Crystal; Space group; System; Functional; Remark; Calculated band gap [eV]
Pb3Si13; R3m; at 6 GPa; WC; -; 0.00
NaNCO; Cmcm; -; DD-r²SCANH+SOC; -; 8.71
ScRhSnAl4; P4/mmm; -; HISS; -; 0.00
NbRhAu; I4mm; -; HSE12s; -; 0.00
CaSbAsO6; P312; -; DFT-HSE06; -; 5.10
MgZn4S3Se2; R3m; -; CAM-B3LYP; -; 5.18
RhC6N6H3; P-31m; -; optB88-vdW+U; -; 5.30
Hf2SnO; Cc; -; DFT (LDA); -; 0.00
Cs2KVBr6; Fm-3m; (001)-layered antiferromagnetic order; DFT (LDA); -; 0.00
CrPt6Cu; P4/mmm; ordering with P4/mmm symmetry, 33% of pairs unlike; DFT (LDA); -; 0.00
TiNi3SiGe; P-6m2; at 6 GPa; DFT-HSE06; -; 0.00
SnBi2ZrO6; R3; -; DFT-HSE06; -; 2.61
SnSb6Te10; R-3m; -; HSEsol; -; 0.39
AgFe2GaTe4; Fmm2; -; DFT-HSE06; "not the ground state; doubtful"; 0.73
La4Zn4SiGe3; C2; -; DFT-r2SCAN; -; 0.00
Ge6Si5C3; Cm; -2% [001] uniaxial strain; DFT-r2SCAN; -; 0.00
Pd8Se7S; P1; at 1.5 GPa; DFT-r2SCAN; -; 0.00
C6H20Cl2N2O10; C2/c; at 3 GPa; HSE06+D3(BJ); -; 7.97
Co2CuAl3; P4/mmm; -0.75% biaxial strain in the (100) plane; DFT-HSE06; -; 0.00
PdCrSe4; P2/m; -; HLE17; -; 0.00
TlC4O2F2; P-1; +0.75% [010] uniaxial strain; B3PW91; -; 4.37
ScBr2I; C2/m; ε_biax = +1.2% in the (001) plane; RS-DDH; -; 4.33
Pt2NiAl3; R3m; -; DFT-PBEsol; -; 0.00
LaSb2O4Cl; P4/mmm; -; DFT-PBEsol; -; 0.54